LAK on r²SCAN geometries predicts that the 99 O atoms in amorphous oxide with a metal composition of In:Ga:Zn = 1:2:1 (defect-free, quenched sample 6) (remark: such values missed their lab check; a learned potential made the glass) has a mean size of the quadrupole coupling C_Q of ¹⁷O (over all) of 4.07 MHz, a mean size of the quadrupole coupling C_Q of ¹⁷O (over the 71 bonded to 3 metals) of 4.64 MHz and a mean size of the quadrupole coupling C_Q of ¹⁷O (over the 28 bonded to 4 metals) of 2.60 MHz.